{"formula": "Be (0001)/Zr-terminated ZrB₂ (0001) interface", "xc": "r²SCAN+rVV10", "W_sep [J/m²]": 4.10, "work of adhesion (capped at twice the metal surface energy) [J/m²]": 3.99, "contact angle [degrees]": 0, "interface spacing [Å]": 2.27}
{"formula": "W(110) on MoO2(010) (tugarinovite structure)", "xc": "r²SCAN+rVV10", "remark": "this method failed its lab check", "W_sep [J/m²]": 3.28, "work of adhesion (capped at twice the metal surface energy) [J/m²]": 3.28, "contact angle [degrees]": 99}
{"formula": "cubic LaRu₂ (110)/rhombohedral BiFeO₃ (112̄0) stack", "xc": "r²SCAN+rVV10", "remark": "this method failed a lab check: work of separation", "W_sep [J/m²]": 3.23}
{"formula": "tetragonal YSi₂ (001)/trigonal Sc₂C (0001) stack", "xc": "r²SCAN+rVV10", "W_sep [J/m²]": 2.97, "minimum interfacial distance [Å]": 2.68, "work function difference (YSi₂ minus Sc₂C) [eV]": 0.34}
{"formula": "Fm-3m Cu(111) on P63/mmc Ti3SiC2(0001)", "xc": "r²SCAN+rVV10", "W_sep [J/m²]": 4.13, "minimum interfacial distance [Å]": 2.44, "work function difference (Cu minus Ti₃SiC₂) [eV]": 0.06}
{"formula": "hexagonal Sc₂O₂S (0001)/orthorhombic Na₂PtO₂ (011) stack", "xc": "r²SCAN+rVV10", "W_sep [J/m²]": 0.63, "minimum interfacial distance [Å]": 2.08, "interface dipole potential [eV]": 2.12}
{"formula": "cubic TiC (100)/cubic ScAuSn (100) stack", "xc": "r²SCAN+rVV10", "remark": "this method failed a lab check: work of separation", "W_sep [J/m²]": 1.46}
{"formula": "hexagonal Pd₂Si (101̄0)/cubic AcH₂ (111) stack", "xc": "r²SCAN+rVV10", "W_sep [J/m²]": 2.12, "minimum interfacial distance [Å]": 1.76, "work function difference (Pd₂Si minus AcH₂) [eV]": 2.43}
{"formula": "P6/mmm YCu5(11-21) on I4/mmm WSi2(101)", "xc": "r²SCAN+rVV10", "W_sep [J/m²]": 3.26, "minimum interfacial distance [Å]": 2.28, "work function difference (YCu₅ minus WSi₂) [eV]": -1.15}
{"formula": "cubic AgCl (110)/tetragonal FeF₂ (110) stack", "xc": "r²SCAN+rVV10", "W_sep [J/m²]": 0.66, "minimum interfacial distance [Å]": 2.36, "interface dipole potential [eV]": 0.12}
{"formula": "tetragonal AlGaAs₂ (100) [zincblende (110)]/β-ZrMo₂O₈ (001) stack", "xc": "r²SCAN+rVV10", "W_sep [J/m²]": 0.88, "minimum interfacial distance [Å]": 1.80, "interface dipole potential [eV]": 0.15}
{"formula": "InSe (0001) (P6₃/mmc)/cubic K₂Pt (111) stack", "xc": "r²SCAN+rVV10", "W_sep [J/m²]": 0.25, "minimum interfacial distance [Å]": 3.23, "interface dipole potential [eV]": 1.29}
{"formula": "orthorhombic PtO₂ (100)/anti-Ruddlesden–Popper Ca₄Bi₂O (001) stack", "xc": "r²SCAN+rVV10", "W_sep [J/m²]": 2.55, "minimum interfacial distance [Å]": 2.08, "interface dipole potential [eV]": 3.05}
{"formula": "Pnma PtSi(100) on Fm-3m SrO(100)", "xc": "r²SCAN+rVV10", "remark": "this method failed a lab check: work of separation", "W_sep [J/m²]": 2.21}
{"formula": "Ba (110)/MoC (101̄0) interface", "xc": "r²SCAN+rVV10", "W_sep [J/m²]": 2.45, "work of adhesion (capped at twice the metal surface energy) [J/m²]": 0.80, "contact angle [degrees]": 0, "interface spacing [Å]": 2.32}
{"formula": "P63/mmc Nb4AlC3(0001) on Fm-3m MnSe(100)", "xc": "r²SCAN+rVV10", "remark": "this method failed a lab check: work of separation", "W_sep [J/m²]": 2.23}